ordered MoS0.5Se1.5 (No. 187); PBEsol; electron effective mass 0.67 m_e
MoSeTe (No. 187); HSE06; calculated smallest direct gap 1.531 eV
PbZnO2 (No. 99), [110] axis strained uniaxially by +2.4%; rev-vdW-DF2 (remark: doubtful); electron effective mass 0.68 m_e
WNbP2Br2 (P-6m2); PBE; density of states within about 0.2 eV of the Fermi level 0.711 states/eV per atom
Ga5Al2SbAs6 (R3m), at 2 GPa; MACE-MPA-0 (machine-learned potential); volume 23.8 Å³/atom
Fe2Ni (No. 67); PBEsol; volume 10.8 Å³/atom
Zr2SiGeTe8 (No. 47); PET-OMat-S (machine-learned potential); formation energy -0.25 eV/atom
Hf2TiS3Se3 (P3m1), -1.2% biaxial strain in the (0001) plane; PBE+D3(BJ); strain normal to the (0001) plane 0.536 %